Calculated properties

With HSE06, we obtain for the vacancy–N complex (V_Si–N_C) in 3C-SiC (3C polytype, charge -1, spin 1, about C3v symmetry, nucleus: Si with 4 C at 1.87 to 1.89 Å, 4.64 Å from the atom with the most spin, mean of 3 alike) (remark: the isotropic part lacks core polarization) an isotropic HFCC of ²⁹Si of -1.38 MHz and an anisotropic part b of the silicon-29 hyperfine interaction (where A∥ = a + 2b) of -0.34 MHz. With HSE06, we obtain for the Cr–Zn complex (Cr_i–Zn_Si) in diamond cubic Si (Fd-3m) (charge 0, spin 2, about Cs symmetry, nucleus: Si with 4 Si at 2.33 to 2.36 Å, 4.86 Å from the atom with the most spin, mean of 2 alike) (remark: the isotropic part lacks core polarization) an isotropic HFCC of ²⁹Si of -5.91 MHz and an anisotropic part b of the silicon-29 hyperfine interaction (where A∥ = a + 2b) of -0.19 MHz.